Calculated properties

Calculations on a neutral Al interstitial in Ga5AlAs6 (P3m1) (relative to the pure elements, supercell of 36 atoms) with PET-OMAD-S (machine-learned potential) yield a formation energy E_f of 1.41 eV.
Calculations on a neutral vacant Zr site in HfZrSe2Te2 (Pm) (relative to the pure elements, supercell of 24 atoms) with rev-vdW-DF2 (remark: doubtful: it includes the strain energy of another functional's geometry) yield a formation energy E_f of 4.70 eV.
Calculations on a neutral Si vacancy (site 2 of 5) in Ge5Si9 (C2) (28-atom cell, Si-rich) with DFT (PBE) yield a formation energy E_f of 3.21 eV.
Calculations on a neutral Al vacancy in Al2O3 (Pbcn) (40-atom cell, O-rich) with DFT (PBE) yield a formation energy E_f of 3.87 eV.
With PET-OMat-S (machine-learned potential), we obtain for a neutral vacant Al site (site 2 of 6) in Al6PAs3Sb2 (Cm) (relative to the pure elements, supercell of 36 atoms) a formation energy E_f of 3.43 eV.
With DFT (PBEsol), we obtain for a neutral vacant O site (next to 2 Ir and 1 Nb) in NbWIr2O8 (Cmmm) (relative to the pure elements, supercell of 24 atoms) a formation energy E_f of 3.74 eV.
With DFT (PBEsol), we obtain for a neutral vacant Ti site in TiNbAlC (P-3m1) (relative to the pure elements, supercell of 32 atoms) a formation energy E_f of 6.04 eV.
Calculations on a neutral Ti vacancy in HfZrTiN3 (P3m1) (24-atom cell, from the pure elements) with DFT (r2SCAN) yield a formation energy E_f of 2.89 eV.
Calculations on a neutral Bi-on-Ge antisite defect in GeBi2Te4 (R-3m) (relative to the pure elements, supercell of 28 atoms) with rev-vdW-DF2 yield a formation energy E_f of 0.29 eV.
With DFT (PBE), we obtain for a neutral vacant Na site in K4Na2Al2As3P (P1) (relative to the pure elements, supercell of 24 atoms) a formation energy E_f of 1.35 eV.
With DFT (r2SCAN), we obtain for a neutral vacant C site in ZrWAlC (P-6m2) (relative to the pure elements, supercell of 32 atoms) (remark: doubtful: it includes the strain energy of another functional's geometry) a formation energy E_f of 2.15 eV.
With DFT (r2SCAN), we obtain for a neutral vacant Ga site (site 1 of 3) in In3Ga3As5Sb (P3m1) (relative to the pure elements, supercell of 36 atoms) a formation energy E_f of 3.43 eV.
Calculations on a neutral Ti-on-Si antisite (next to 2 Hf, 9 Si and 3 Ti) in HfTi3Si8 (C222) (36-atom cell, from the pure elements) with PET-OMAD-S (machine-learned potential) yield a formation energy E_f of 0.98 eV.
Calculations on a neutral N interstitial in Hf2Ti3CN4 (R3m) (40-atom cell, from the pure elements) with PET-OMat-S (machine-learned potential) yield a formation energy E_f of 3.25 eV.
Calculations on a neutral Ga-on-As antisite defect in GaAl2P2As (P3m1) (relative to the pure elements, supercell of 24 atoms) with DFT (PBEsol) (remark: doubtful) yield a formation energy E_f of 1.92 eV.
Calculations on a neutral vacant Si site (8-fold site) in Sr5Si3 (I4/mcm) (32-atom supercell, Si-rich conditions) with optB88-vdW (remark: doubtful: it includes the strain energy of another functional's geometry) yield a formation energy E_f of 2.50 eV.
Calculations on a neutral Ga-on-In antisite defect in In2GaAlO6 (P-6m2) (relative to the pure elements, supercell of 30 atoms) with SevenNet-0 (machine-learned potential) yield a formation energy E_f of -0.40 eV.
Calculations on a neutral vacant Ge site (site 6 of 7) in ordered Ge0.875Si0.125 (Pmn2_1) (32-atom supercell, Ge-rich conditions) with SevenNet-0 (machine-learned potential) yield a formation energy E_f of 1.16 eV.
With SevenNet-0 (machine-learned potential), we obtain for a neutral single vacancy (site 1 of 2) in 4H-germanium (P6_3/mmc) (relative to the pure elements, supercell of 32 atoms) a formation energy E_f of 1.07 eV.
With r2SCAN+rVV10, we obtain for a neutral Se-on-S antisite (site 2 of 3) in Sn2PtS3Se3 (Cm) (36-atom cell, from the pure elements) a formation energy E_f of 0.23 eV.
Calculations on a neutral vacant S site (site 3 of 4) in Nb3SnS8 (Imm2) (relative to the pure elements, supercell of 24 atoms) with PBE+D3(BJ) yield a formation energy E_f of 2.66 eV.
With SevenNet-0 (machine-learned potential), we obtain for a neutral Ga interstitial in GaAl3B2As6 (Cm) (relative to the pure elements, supercell of 36 atoms) a formation energy E_f of 0.96 eV.
Calculations on a neutral vacant Se site (next to 3 W) in WMo3S6Se2 (P3m1) (relative to the pure elements, supercell of 36 atoms) with PET-OMat-S (machine-learned potential) (remark: doubtful: it includes the strain energy of another functional's geometry) yield a formation energy E_f of 2.39 eV.
Calculations on a neutral Nb interstitial in Nb2W2S7Se (P3m1) (relative to the pure elements, supercell of 36 atoms) with PET-MAD-S 1.6 (machine-learned potential) (remark: doubtful: it includes the strain energy of another functional's geometry) yield a formation energy E_f of 0.98 eV.
With DFT (PBE), we obtain for a neutral vacant Si site in TiSi2O6 (C222) (relative to the pure elements, supercell of 36 atoms) (remark: doubtful: it includes the strain energy of another functional's geometry) a formation energy E_f of 12.75 eV.
Calculations on a neutral vacant Sr site in LiSr3SbO6 (R-3c) (relative to the pure elements, supercell of 44 atoms) with DFT (PBE) yield a formation energy E_f of 8.17 eV.
Calculations on a neutral vacant Si site (next to 1 Ge and 3 Si) in Ge5Si7 (R3) (24-atom supercell, Si-rich conditions) with DFT (PBEsol) yield a formation energy E_f of 3.19 eV.
Calculations on a neutral vacant Mn site in manganese disulphide (Pa-3) (24-atom supercell, Mn-rich conditions) with SCAN (remark: doubtful: it includes the strain energy of another functional's geometry) yield a formation energy E_f of 2.15 eV.
Calculations on a neutral As-on-Al antisite defect (next to 4 Sb) in In4Al4As3Sb5 (Cm) (relative to the pure elements, supercell of 48 atoms) with DFT (PBEsol) yield a formation energy E_f of 1.44 eV.
With DFT (PBE), we obtain for a neutral vacant Te site (next to 3 Pd) in PdPtTe2Se2 (P3m1) (relative to the pure elements, supercell of 24 atoms) (remark: doubtful: it includes the strain energy of another functional's geometry) a formation energy E_f of 0.92 eV.
With DFT (PBE), we obtain for a neutral vacant Na site in rock salt NaCl (32-atom supercell, Na-rich conditions) a formation energy E_f of 5.01 eV.
Calculations on a neutral N vacancy (site 1 of 4) in Mg2SnSiN4 (Pc) (32-atom cell, from the pure elements) with r2SCAN+D3(BJ) (remark: doubtful: it includes the strain energy of another functional's geometry) yield a formation energy E_f of 5.37 eV.